## Al1 C4 Zr6 in P21/m, Pb-on-Al substitution (PbAl), 1-in-4 replacement
MS0 results
density of states within about 0.4 eV of the Fermi energy: 0.329 states/eV per atom

## CrFe3Sb4 in P-3m1, Bi substituting for Sb (next to 3 Cr and 3 Fe), 1 in 16
DFT-PBEsol results
density of states within about 0.4 eV of the Fermi energy: 0.959 states/eV per atom
degree of spin polarisation around E_F: -18.57 %
net μ_spin per cell: 20.94 μB
highest spin moment of any atom: 2.615 μB

## molybdenum hemicarbide in P-31m, Ag-on-Mo substitution (AgMo), 1-in-18 replacement
r²SCAN+SOC results
density of states within about 0.4 eV of the Fermi energy: 0.554 states/eV per atom

## Cd3S2Se in Immm, neutral O interstitial, 30-atom cell
DFT-PBEsol results
density of states within about 0.4 eV of the Fermi energy: 0.057 states/eV per atom